Simulation summary

monoclinic HfO2 (P21/c), Sn on Hf's site next to interstitial Li, net spin 1 μB at charge 0 and 0 μB at charge -1, in a metastable form at charge 0
functional: HISS
remark: one charge is never the lowest (negative U); such barriers missed their lab check, and real ones can be far lower
classical capture barrier from the configuration-coordinate curves (electron capture at charge 0): 0.09 eV
Marcus capture barrier (electron capture at charge 0): 0.07 eV